* amorphous-phase InGaZnO4, In atom (with a share of the trapped electrons; neighbours O at 2.03, 2.13, 2.44 and 2.56 Å; nearest metal In at 2.98 Å; 3.06 Å from the defect) at interstitial H (charge -1; as a hydroxyl; nearest metals Zn at 2.4 Å, Zn at 2.4 Å, Zn at 2.4 Å, Zn at 2.9 Å and Zn at 3.0 Å): LAK ΔSCF on r²SCAN geometries (remark: not checked against measurements; a learned potential made the glass; metals trap two of the electrons, and in HSE06 such forms are almost never as stable as charge +1; includes a lasting rearrangement of the glass; without the cell's charged background, about 0.2 eV higher per unit of positive charge) core-level In 3d binding-energy shift (relative to its element's mean in the defect-free film) -0.67 eV